Computed values

AgMn2TlTe4 (No. 121) by LDA => largest spin moment on one atom 3.969 μB, hole mass (harmonic mean over directions) 1.399 m_e
Sr6AlFeO2 (Fm-3m), -1.5% uniaxial strain along [111], other dimensions held by HSE06 (remark: doubtful: the run may have ended in a false, metastable or unconverged electronic or spin state) => largest spin moment on one atom 3.422 μB